{"compound": "amorphous Zr52Si48 oxide", "method": "r2SCAN+rVV10", "remark": "a learned potential made the glass", "ρ [g cm⁻³]": 3.864, "modulus of elasticity in tension [GPa]": 98.9, "average cation coordination": 5.11, "mean bond distance [Å]": 1.933, "energy of formation from the elements [eV/atom]": -3.28}
{"compound": "amorphous silicon sodium calcium oxide (Na/(Si+Na+Ca) = 0.12, Ca/(Si+Na+Ca) = 0.06)", "method": "r2SCAN+rVV10", "remark": "a learned potential made the glass", "ρ [g cm⁻³]": 2.359, "modulus of elasticity in tension [GPa]": 63.2, "average cation coordination": 4.22, "mean bond distance [Å]": 1.793, "energy of formation from the elements [eV/atom]": -2.94}
{"compound": "amorphous AlYSiOx (Al:Y:Si = 55:31:14)", "method": "a learned potential", "ρ [g cm⁻³]": 3.645, "number density (ρ_N) [atoms/nm³]": 78.95, "mean coordination of the cations": 5.009}
{"compound": "amorphous Hf51La40Ti9 oxide", "method": "r2SCAN+rVV10", "remark": "a learned potential made the glass", "ρ [g cm⁻³]": 7.497, "modulus of elasticity in tension [GPa]": 100, "average cation coordination": 6.36, "mean bond distance [Å]": 2.254, "energy of formation from the elements [eV/atom]": -3.71}
{"compound": "amorphous Hf-La-O-N (cation ratio Hf:La = 50:50, N/(N+O) = 0.23)", "method": "r2SCAN+rVV10", "remark": "a learned potential made the glass", "ρ [g cm⁻³]": 7.749, "modulus of elasticity in tension [GPa]": 101, "average cation coordination": 6.11, "mean bond distance [Å]": 2.318, "energy of formation from the elements [eV/atom]": -3.23}
{"compound": "CoFeNb glass (atomic ratio Co:Fe:Nb = 40:40:20)", "method": "r²SCAN", "remark": "a learned potential made the glass", "ρ [g cm⁻³]": 8.415, "average coordination number Z": 12.7, "mean bond distance [Å]": 2.640, "energy of formation from the elements [eV/atom]": 0.0846}
{"compound": "amorphous Si-Zr-Sr-Mg-O-N (cation ratio Si:Zr:Sr:Mg = 56:23:16:5, N/(N+O) = 0.54)", "method": "r2SCAN+rVV10", "remark": "a learned potential made the glass", "ρ [g cm⁻³]": 3.823, "modulus of elasticity in tension [GPa]": 121, "average cation coordination": 4.90, "mean bond distance [Å]": 2.062, "energy of formation from the elements [eV/atom]": -2.14}
{"compound": "amorphous AlSiPOx (Al:Si:P = 52:25:23)", "method": "r2SCAN+rVV10", "remark": "a learned potential made the glass", "ρ [g cm⁻³]": 2.574, "modulus of elasticity in tension [GPa]": 85.2, "average cation coordination": 4.17, "mean bond distance [Å]": 1.689, "energy of formation from the elements [eV/atom]": -2.93}
{"compound": "amorphous Zr49Ti26Si18Y7 oxide", "method": "r2SCAN+rVV10", "remark": "a learned potential made the glass", "ρ [g cm⁻³]": 4.531, "modulus of elasticity in tension [GPa]": 118, "average cation coordination": 5.81, "mean bond distance [Å]": 2.034, "energy of formation from the elements [eV/atom]": -3.44}
{"compound": "amorphous Ge49S51", "method": "r2SCAN+rVV10", "remark": "a learned potential made the glass", "ρ [g cm⁻³]": 3.666, "modulus of elasticity in tension [GPa]": 38.0, "average coordination number Z": 2.95, "mean bond distance [Å]": 2.354, "energy of formation from the elements [eV/atom]": -0.174}
{"compound": "amorphous AsSe (atomic ratio As:Se = 40:60)", "method": "a learned potential", "ρ [g cm⁻³]": 4.254, "number density (ρ_N) [atoms/nm³]": 33.12, "MCN": 2.407}
{"compound": "amorphous As34Ge11.5Se54.5", "method": "a learned potential", "ρ [g cm⁻³]": 4.138, "number density (ρ_N) [atoms/nm³]": 32.42, "MCN": 2.586}
{"compound": "amorphous MgZnSnInOx (Mg:Zn:Sn:In = 30:30:23:17)", "method": "r2SCAN+rVV10", "remark": "a learned potential made the glass", "ρ [g cm⁻³]": 5.572, "modulus of elasticity in tension [GPa]": 116, "average cation coordination": 4.99, "mean bond distance [Å]": 2.053, "energy of formation from the elements [eV/atom]": -2.01}
{"compound": "amorphous Si83Al17 oxynitride with 30% N", "method": "a learned potential", "ρ [g cm⁻³]": 2.589, "number density (ρ_N) [atoms/nm³]": 77.62, "mean coordination of the cations": 4.011}
{"compound": "amorphous ZrAlHfSiOx (Zr:Al:Hf:Si = 32:29:25:14)", "method": "r2SCAN+rVV10", "remark": "a learned potential made the glass", "ρ [g cm⁻³]": 5.432, "modulus of elasticity in tension [GPa]": 127, "average cation coordination": 5.46, "mean bond distance [Å]": 1.996, "energy of formation from the elements [eV/atom]": -3.44}
{"compound": "amorphous Ga–Ge–Se (19 at.% Ga, 17 at.% Ge and 64 at.% Se)", "method": "r2SCAN+rVV10", "remark": "a learned potential made the glass", "ρ [g cm⁻³]": 4.461, "modulus of elasticity in tension [GPa]": 23.8, "average coordination number Z": 2.89, "mean bond distance [Å]": 2.406, "energy of formation from the elements [eV/atom]": -0.370}
{"compound": "amorphous La-Lu-O (cation ratio La:Lu = 77:23)", "method": "r2SCAN+rVV10", "remark": "a learned potential made the glass", "ρ [g cm⁻³]": 6.722, "modulus of elasticity in tension [GPa]": 79.7, "average cation coordination": 6.13, "mean bond distance [Å]": 2.399, "energy of formation from the elements [eV/atom]": -3.65}
{"compound": "amorphous Ti59W22Bi19 oxide", "method": "r2SCAN+rVV10", "remark": "a learned potential made the glass", "ρ [g cm⁻³]": 5.712, "modulus of elasticity in tension [GPa]": 83.0, "average cation coordination": 5.59, "mean bond distance [Å]": 2.004, "energy of formation from the elements [eV/atom]": -2.72}
{"compound": "amorphous Co–Si–B (58 at.% Co, 7 at.% Si and 35 at.% B)", "method": "r²SCAN", "remark": "a learned potential made the glass", "ρ [g cm⁻³]": 7.490, "average coordination number Z": 11.4, "mean bond distance [Å]": 2.309, "energy of formation from the elements [eV/atom]": -0.0692}
{"compound": "amorphous Al-La-O-N (cation ratio Al:La = 55:45, N/(N+O) = 0.23)", "method": "r2SCAN+rVV10", "remark": "a learned potential made the glass", "ρ [g cm⁻³]": 4.893, "modulus of elasticity in tension [GPa]": 104, "average cation coordination": 5.23, "mean bond distance [Å]": 2.213, "energy of formation from the elements [eV/atom]": -2.96}
{"compound": "amorphous PbTeOx (Pb:Te = 37:63)", "method": "r2SCAN+rVV10", "remark": "a learned potential made the glass", "ρ [g cm⁻³]": 6.592, "modulus of elasticity in tension [GPa]": 32.9, "average cation coordination": 4.46, "mean bond distance [Å]": 2.202, "energy of formation from the elements [eV/atom]": -1.19}
{"compound": "amorphous YAlHfOx (Y:Al:Hf = 37:36:27)", "method": "r2SCAN+rVV10", "remark": "a learned potential made the glass", "ρ [g cm⁻³]": 5.792, "modulus of elasticity in tension [GPa]": 131, "average cation coordination": 5.70, "mean bond distance [Å]": 2.103, "energy of formation from the elements [eV/atom]": -3.62}
{"compound": "Fe–Hf–P glass (77 at.% Fe, 7 at.% Hf and 16 at.% P)", "method": "r²SCAN", "remark": "a learned potential made the glass", "ρ [g cm⁻³]": 8.004, "average coordination number Z": 12.3, "mean bond distance [Å]": 2.610, "energy of formation from the elements [eV/atom]": -0.139}
{"compound": "amorphous YZrOx (Y:Zr = 52:48)", "method": "r2SCAN+rVV10", "remark": "a learned potential made the glass", "ρ [g cm⁻³]": 5.287, "modulus of elasticity in tension [GPa]": 122, "average cation coordination": 6.32, "mean bond distance [Å]": 2.216, "energy of formation from the elements [eV/atom]": -3.76}
{"compound": "amorphous ZnGaOx (Zn:Ga = 63:37)", "method": "r2SCAN+rVV10", "remark": "a learned potential made the glass", "ρ [g cm⁻³]": 5.289, "modulus of elasticity in tension [GPa]": 89.6, "average cation coordination": 4.21, "mean bond distance [Å]": 1.940, "energy of formation from the elements [eV/atom]": -1.73}
{"compound": "amorphous Si-Sr-O-N (cation ratio Si:Sr = 85:15, N/(N+O) = 0.26)", "method": "r2SCAN+rVV10", "remark": "a learned potential made the glass", "ρ [g cm⁻³]": 2.796, "modulus of elasticity in tension [GPa]": 98.4, "average cation coordination": 4.44, "mean bond distance [Å]": 1.901, "energy of formation from the elements [eV/atom]": -2.48}
{"compound": "amorphous Sb20As10Se53Te17", "method": "r2SCAN+rVV10", "remark": "a learned potential made the glass", "ρ [g cm⁻³]": 5.112, "modulus of elasticity in tension [GPa]": 18.8, "mean bond distance [Å]": 2.606, "energy of formation from the elements [eV/atom]": -0.0716}
{"compound": "amorphous HfTaTiOx (Hf:Ta:Ti = 44:36:20)", "method": "r2SCAN+rVV10", "remark": "a learned potential made the glass", "ρ [g cm⁻³]": 7.722, "modulus of elasticity in tension [GPa]": 123, "average cation coordination": 5.97, "mean bond distance [Å]": 2.028, "energy of formation from the elements [eV/atom]": -3.36}
{"compound": "amorphous SiBSrOx (Si:B:Sr = 60:26:14)", "method": "r2SCAN+rVV10", "remark": "a learned potential made the glass", "ρ [g cm⁻³]": 2.548, "modulus of elasticity in tension [GPa]": 53.5, "average cation coordination": 4.13, "mean bond distance [Å]": 1.795, "energy of formation from the elements [eV/atom]": -2.92}
{"compound": "amorphous GaMgInOx (Ga:Mg:In = 50:30:20)", "method": "r2SCAN+rVV10", "remark": "a learned potential made the glass", "ρ [g cm⁻³]": 5.096, "modulus of elasticity in tension [GPa]": 115, "average cation coordination": 4.83, "mean bond distance [Å]": 1.997, "energy of formation from the elements [eV/atom]": -2.19}
{"compound": "amorphous Si66Al34 oxynitride with 33% N", "method": "r2SCAN+rVV10", "remark": "a learned potential made the glass", "ρ [g cm⁻³]": 2.813, "modulus of elasticity in tension [GPa]": 141, "average cation coordination": 4.07, "mean bond distance [Å]": 1.727, "energy of formation from the elements [eV/atom]": -2.32}
{"compound": "amorphous Si-Al-Ca-O-N (cation ratio Si:Al:Ca = 63:25:12, N/(N+O) = 0.36)", "method": "r2SCAN+rVV10", "remark": "a learned potential made the glass", "ρ [g cm⁻³]": 2.843, "modulus of elasticity in tension [GPa]": 131, "average cation coordination": 4.33, "mean bond distance [Å]": 1.853, "energy of formation from the elements [eV/atom]": -2.34}